Calculated properties

When trigonal Pd3Mg2Sb [P-3m1] is calculated with PET-OMat-S (machine-learned potential), the incompressibility is 101 GPa.